First-principles data

crystal  space group  case  theory  remark  result  measured
AlC2CdTi4  P-6m2  -  PBE  -  ΔEf -0.67 eV per atom  -
MnB2  P6/mmm  at 10 GPa  LDA  -  electronic DOS in a window of about ±0.4 eV centered on the Fermi energy 0.325 states/eV per atom; largest atomic spin magnetic moment 1.858 μB  MnB2 (P6/mmm) at ambient pressure: ordered moment 2.6 μB (for Mn, 77 K)
N2TiW  P-6m2  ε_biax = +2% in the (0001) plane  PBE  -  volume per atom 10.2 Å^3/atom  -
O4TaY  P-4m2  -  PBEsol  -  mh* (harmonic average over directions) 1.321 m₀  -
Al5AsSb4  P4/mmm  -  optB86b-vdW  doubtful  electronic DOS in a window of about ±0.2 eV centered on the Fermi energy 0.438 states/eV per atom  -
O4TiZr  Cm  +1.6% uniaxial deformation along [010]  PET-OMAD-S (machine-learned potential)  -  volume per atom 13.4 Å^3/atom  -
NaI  Cmmm  -  PBE+D3(BJ)  -  E − E_rocksalt 134.8 meV per atom  -
CaF6NaV  P-31c  -  PBE+U  -  largest atomic spin magnetic moment 1.890 μB  -
AlAs3In7Sb5  P3m1  -  PET-OMat-S (machine-learned potential)  without LO-TO splitting  ω_max(Γ) 319 cm-1  -
MgSe2Te2Zn3  P3m1  ε_biax = +1.6% in the (0001) plane  AM05  -  volume per atom 27.7 Å^3/atom  -
β-Cr2N  P-31m  -  PET-OMat-S (machine-learned potential)  -  ΔEf -0.44 eV per atom  formation enthalpy -114.22 kJ/mol (298 K)
SnSiC2  R3m  -  BLYP  -  mh* (harmonic average over directions) 0.375 m₀  -